DFT results

magnetite (Fe3O4) (space group #227) (at a pressure of 5 GPa) was studied in AM05, where its density of states N(E) averaged over approximately EF ± 0.4 eV equals 1.172 states/eV per atom and its near-EF spin polarization equals -21.41 %. Within TM, As3 B2 In4 Sb3 (space group #156) (lattice parameters set to Ga4B2As3Sb3 values) is found to have a density of states N(E) averaged over approximately EF ± 0.4 eV of 0.250 states/eV per atom. Within optB88-vdW, Y4Hf3ZrSb4 (space group C2/m) is found to have a density of states N(E) averaged over approximately EF ± 0.4 eV of 0.955 states/eV per atom. Ba4CuAg7 (space group Fmm2) was studied in DFT-r2SCAN, where its density of states N(E) averaged over approximately EF ± 0.4 eV equals 0.424 states/eV per atom, its maximum phonon frequency at Γ (simulation cell) equals 141.5 1/cm and its E_mix (ref. BaAg2 and BaCu2, both P6/mmm) equals 5.465 meV atom⁻¹. HfW2C2 (space group C2/m) was studied in DFT-HSE06, where its density of states N(E) averaged over approximately EF ± 0.4 eV equals 0.350 states/eV per atom. W2TiMoTe8 (tungsten titanium molybdenum telluride) (space group #156) was studied in DFT (LDA), where its density of states N(E) averaged over approximately EF ± 0.4 eV equals 0.266 states/eV per atom. In3AlP2 (space group Ibam) was studied in HLE17, where its density of states N(E) averaged over approximately EF ± 0.4 eV equals 0.279 states/eV per atom. Within DFT-HSE06, PdPt3Al8 (space group Pm-3m) (remark: doubtful) is found to have a density of states N(E) averaged over approximately EF ± 0.4 eV of 0.336 states/eV per atom. TaNb2C3 (tantalum niobium carbide) (space group #190) was studied in DFT-HSE06, where its density of states N(E) averaged over approximately EF ± 0.4 eV equals 0.368 states/eV per atom and its maximum phonon frequency at Γ (simulation cell) equals 829.4 1/cm. the Co-Cu compound CoCu7 (space group #69) was studied in DFT-HSE06, where its density of states N(E) averaged over approximately EF ± 0.4 eV equals 0.249 states/eV per atom and its maximum spin magnetic moment on a single atom equals 2.030 μB. As1 Ir1 O4 (space group #109) was studied in DFT-r2SCAN, where its density of states N(E) averaged over approximately EF ± 0.4 eV equals 0.297 states/eV per atom and its maximum spin magnetic moment on a single atom equals 0.000 μB. SrAuAg (space group P-1) was studied in DFT-HSE06, where its density of states N(E) averaged over approximately EF ± 0.4 eV equals 0.312 states/eV per atom. the Zr-Nb-Al-Ga compound ZrNbAl3Ga (space group #160) was studied in DFT-r2SCAN, where its density of states N(E) averaged over approximately EF ± 0.4 eV equals 0.381 states/eV per atom, its maximum phonon frequency at Γ (simulation cell) equals 500.2 1/cm and its E_mix (ref. ZrNbAl4 and ZrNbGa4, both F-43m) equals -27.51 meV atom⁻¹. Within HSE12, Ba2 Hf1 P4 Rh2 Ti1 (space group #21) is found to have a density of states N(E) averaged over approximately EF ± 0.4 eV of 0.282 states/eV per atom, a maximum phonon frequency at Γ (simulation cell) of 368.1 1/cm and an E_mix (ref. BaTiRhP2 and BaHfRhP2, both I-4m2) of 7.093 meV atom⁻¹. Sr3Ag2Sn2P4 (strontium silver tin phosphide) (space group #164) (lattice parameters set to Sr3Ag2Zn2P4 values) was studied in optB88-vdW, where its density of states N(E) averaged over approximately EF ± 0.4 eV equals 0.190 states/eV per atom. Within BLYP, Al1 O6 Pb1 Sn1 Ti1 (space group #6) is found to have a density of states N(E) averaged over approximately EF ± 0.4 eV of 0.230 states/eV per atom.